DFT results

## Re adatom on free-standing 1L 1H-WS2 with one V_W point defect
rev-vdW-DF2 on r2SCAN+rVV10 geometries results
remark: the same calculation in r2SCAN+rVV10 missed its lab check
energy relative to an adatom on the pristine sheet (at its deepest site): -11.30 eV

## single rhenium atom on free-standing graphene with a four-atom vacancy centred on one C with its three neighbours, its 6 edge atoms each bonded to one H
rev-vdW-DF2 on r2SCAN+rVV10 geometries results
remark: the same calculation in r2SCAN+rVV10 missed its lab check
energy relative to an adatom on the pristine sheet (at the transition state for passing through): -1.71 eV

## one rhenium atom on an unsupported 1H-MoS2 monolayer with two neighbouring columns of sulfur removed
HSE06+rVV10 on r2SCAN+rVV10 geometries results
remark: the same calculation in r2SCAN+rVV10 missed its lab check
energy relative to an adatom on the pristine sheet (at its deepest site): -4.56 eV
energy relative to an adatom on the pristine sheet (at the transition state for passing through): -2.69 eV

## isolated Re atom on free-standing monolayer h-BN with a tetravacancy (one N and its 3 neighbours removed) whose 6 rim sites are occupied by O
rev-vdW-DF2 on r2SCAN+rVV10 geometries results
remark: the same calculation in r2SCAN+rVV10 missed its lab check
energy relative to an adatom on the pristine sheet (at its deepest site): -0.05 eV
energy relative to an adatom on the pristine sheet (at the transition state for passing through): 1.51 eV